Simulation summary

Mg4HgS5 in R3m, interstitial H by r2SCAN with HSE06 band edges => (+/−) defect level above the top of the valence band 1.61 eV, (+/−) defect level below the bottom of the conduction band 0.67 eV
alpha-AlH<sub>6</sub>Na<sub>3</sub>(010) surface, terminated by H over H, from the bulk band edges by DFT-r2SCAN => electron affinity χ 1.77 eV
C2H10As2N2O4 in C2/c, S on O's site, site 8f at 0.2 0.1 0.2, in equilibrium with the phases into which the crystal would decompose by r2SCAN+rVV10 with HSE06 band edges (remark: further charges may be stable) => formation energy at the VBM for charge state +1 -0.31 eV, formation energy at the VBM for charge state 0 0.34 eV
Ag<sub>3</sub>SSe<sub>3</sub>V in R3m, rhombohedral, S<sub>Se</sub> center, at the chemical potential limit most favorable to the defect by r2SCAN+rVV10 with HSE06 band edges => formation energy at the VBM for charge state 0 0.26 eV
zirconium tantalum nitride (Zr<sub>3</sub>Ta<sub>3</sub>N) in Fd-3m, cubic, (111) slab, terminated by 3 Zr over TaN<sub>3</sub> by DFT-r2SCAN => work function 3.46 eV
polar orthorhombic O<sub>2</sub>Zr, O<sub>i</sub> center by DFT-HSE06 => (0/2−) defect level above the top of the valence band 2.29 eV, (0/2−) defect level below the bottom of the conduction band 3.22 eV
strontium lutetium oxide (SrLu<sub>2</sub>O<sub>4</sub>) in Pnma, orthorhombic, Vac<sub>O</sub> center, 4c lattice site at (0.48, 0.25, 0.28) in reduced coordinates by r2SCAN with HSE06 band edges (remark: further charges may be stable) => unpaired-electron count n<sub>unp</sub> at a net charge of +2 0.00, unpaired-electron count n<sub>unp</sub> at a net charge of +1 1, unpaired-electron count n<sub>unp</sub> at a net charge of 0 0.00
Ag2CdGeTeSe3 in Cm, (110) surface, ending in half a plane of Se over Cd, from the bulk band edges by r2SCAN+rVV10 => ionization energy 5.34 eV
BaAu2Sn2 in P4/nmm, (112) surface, ending in AuSn over Ba2Au2Sn2 by DFT-r2SCAN => surface energy γ 0.63 J/m^2
zinc-blende AsGa in F-43m, cubic, O<sub>i</sub> center by r2SCAN with HSE06 band edges (remark: further charges may be stable) => (0/2−) defect level above the top of the valence band 1.10 eV, (0/2−) defect level below the bottom of the conduction band 0.25 eV
B2 MgAg in Pm-3m, Ag migration by the interstitial mechanism, path: the easiest by r2SCAN on a learned potential's paths => migration barrier 0.09 eV
hardystonite (Ca<sub>2</sub>O<sub>7</sub>Si<sub>2</sub>Zn), (100) slab, terminated by O over Ca by DFT-r2SCAN => E<sub>SS</sub> − E<sub>V</sub> (filled surface states) 0.76 eV, unoccupied surface-state depth (E<sub>c</sub> − E<sub>ss</sub>) 0.11 eV, tensile surface stress τ averaged over in-plane directions 1.1 N/m
Bi<sub>2</sub>O<sub>2</sub>S in Pnnm, orthorhombic, Vac<sub>S</sub> center by r2SCAN with HSE06 band edges (remark: further charges may be stable) => (2+/+) defect level above the top of the valence band 1.57 eV, (2+/+) defect level below the bottom of the conduction band 0.00 eV, (+/0) defect level above the top of the valence band 1.58 eV, (+/0) defect level below the bottom of the conduction band 0.00 eV
Ca2Al3Si4 in Cmc21, (101) surface, ending in half a plane of Ca over Ca and Al2Si2 by DFT-r2SCAN => work function 3.09 eV
manganese titanium oxide (MnTi<sub>2</sub>O<sub>4</sub>) in I4<sub>1</sub>/a, tetragonal, (110) slab, terminated by O over Ti<sub>2</sub>O<sub>2</sub>, from the bulk band edges by r2SCAN+U => ionization energy 3.67 eV
Hf-Mn-Ga compound Hf<sub>3</sub>Mn<sub>2</sub>Ga<sub>6</sub> in Pmmn, orthorhombic, (001) slab, terminated by Hf over 2 Ga and 2 Hf by DFT-r2SCAN => work function 4.16 eV
Cl<sub>2</sub>Hg<sub>3</sub>Se<sub>2</sub> in I2<sub>1</sub>3, cubic, H<sub>i</sub> center by r2SCAN+rVV10 with HSE06 band edges => zero-phonon line energy E<sub>ZPL</sub> for capture of a hole by the defect with charge -1 2.01 eV, structural relaxation energy after a defect of charge -1 captures a hole 0.94 eV, avg. phonon energy (h⁺ capture at q = -1) 23 meV, classical barrier for nonradiative hole capture in charge state -1 0.30 eV, PL peak position for radiative hole capture by the -1 charge state 1.07 eV, PL FWHM (300 K, hole capture, initial charge -1) 0.54 eV
GaTi3N2 in P63/mmc, dilute O solute on N's site by DFT-r2SCAN (remark: with a chemical potential of -3.37 eV for the replaced atom) => dissolution energy from the elemental solute -4.71 eV
Ba<sub>4</sub>In<sub>2</sub>Se<sub>5</sub>Te<sub>2</sub> in P4/mbm, tetragonal, F<sub>Te</sub> center, at the chemical potential limit most favorable to the defect by r2SCAN+rVV10 with HSE06 band edges => formation energy at the VBM for charge state +1 0.63 eV, formation energy at the VBM for charge state -1 3.14 eV, formation energy at the VBM for charge state -2 5.35 eV, formation energy at the VBM for charge state -3 7.64 eV
indium gallium zinc oxide (InGaZnO<sub>4</sub>) in P2/m, monoclinic, Al<sub>Zn</sub>–Vac<sub>Zn</sub> pair, ordered mixed crystal by DFT-r2SCAN (remark: the host may rearrange around Al_Zn–v_Zn(+2); a lower state of Al_Zn–v_Zn(+2) may be missing) => (2+/−) defect level above the top of the valence band -0.05 eV
zirconium tantalum nitride (ZrTaN) in P4/nmm, tetragonal by DFT-r2SCAN => DOS at E<sub>F</sub> with SOC 0.45 per eV per atom, cohesive energy E<sub>c</sub> including the spin-orbit interaction 7.24 eV per atom
ZrS<sub>2.25</sub>Se<sub>0.75</sub> in P2<sub>1</sub>/m, monoclinic, random solid solution by DFT-HSE06 => gap from the valence-band maximum to the conduction-band edge at zone-boundary k = (0.5, 0, 0) 1.98 eV, gap from the valence-band maximum to the conduction-band edge at zone-boundary k = (0.5, 0, −0.5) 2.03 eV
AgIn2AsSe2 in I-4m2 by r2SCAN+rVV10 => first-neighbor distance r(In–As) 2.62 Å, first-neighbor distance r(In–Se) 2.62 Å, first-neighbor distance r(Ag–Se) 2.63 Å
tantalum sulfide (TaS<sub>2</sub>) in P6<sub>3</sub>/mmc, hexagonal by r2SCAN+rVV10 => calculated monolayer band gap 0.22 eV, calculated smallest direct gap of the isolated layer 0.29 eV, calculated monolayer band gap with spin-orbit coupling 0.08 eV